compound & system & method & remark & result \\
\hline
a-InGaZnO$_4$ at a low density of 5.53 g/cm³ & Zn atom (bonded to 4 O; 2.51 Å from the defect) at interstitial H (charge +1; as a hydroxyl; nearest metals Zn at 2.5 Å, Zn at 2.5 Å, In at 2.8 Å, Zn at 3.4 Å and In at 3.5 Å) & HSE06 on r2SCAN geometries & such values missed their lab check; a learned potential made the glass; the sign means little, as η is near 1 & quadrupole coupling C_Q of ⁶⁷Zn 16.7 MHz \\
gaseous GaMe2(dmae)⁺ & doublet, cation of: (2-dimethylaminoethoxo)dimethylgallium & ωB97X-D3(BJ) & - & highest Hirshfeld spin population on one methyl ligand 0.71; Hirshfeld spin population on the 2-dimethylaminoethoxo ligand 0.11 \\